First-principles data

Crystal; Space group; Functional; Shear modulus [GPa]; Young's modulus [GPa]; lab value
orthorhombic CuCdSeI; No. 33; r2SCAN+rVV10; 14; 37; -
triclinic Ga2AlAsSe3; No. 1; r²SCAN; 30; 74; -
rock-salt SrS; Fm-3m; r2SCAN+rVV10; 36; 89; -
tetragonal dinickel silicide (Ni2Si); No. 139; r²SCAN; 57; 156; Ni2Si (Pnma): Young's modulus = 160.88 GPa
Mn2CrSbO6; R3; r²SCAN; 55; 149; -
monoclinic Ta2NiSe7; No. 12; r2SCAN+rVV10; 24; 59; -
HfIn4C4; P-3m1; r²SCAN; 67; 171; -
monoclinic BaV3O8; No. 11; r²SCAN; 33; 87; -
monoclinic BiZnO2Cl; No. 11; r2SCAN+rVV10; 22; 57; -
orthorhombic Na3VOS3; No. 62; r2SCAN+rVV10; 14; 37; -
tetragonal Cs3Mo2N5; No. 80; r²SCAN; 15; 39; -
tetragonal NaGaS2; No. 122; r²SCAN; 13; 35; -
A15 triniobium aluminide; No. 223; r²SCAN; 34; 95; -
AgMgGaTe3; I-42d; r²SCAN; 16; 42; -
tetragonal TiSi2O6; No. 136; r²SCAN; 175; 435; -
rhombohedral TaSe; No. 166; r2SCAN+D4; 24; 63; -
trigonal HgNb6Te8; No. 147; r2SCAN+rVV10; 46; 114; -
monoclinic CsCr(SO4)2; No. 12; r2SCAN+U; 25; 61; -
monoclinic Sr3Mo2O7; No. 15; r2SCAN+U; 64; 167; -
Al5Sb3Te3; Pmm2; r²SCAN; 23; 57; -
SrAuGa; Imm2; r²SCAN; 23; 60; -
orthorhombic LaRu2C2; No. 70; r²SCAN; 55; 153; -
tetragonal Ca2TiO4; No. 91; r²SCAN; 42; 113; -
orthorhombic Sc3SiSe2; No. 71; r²SCAN; 57; 140; -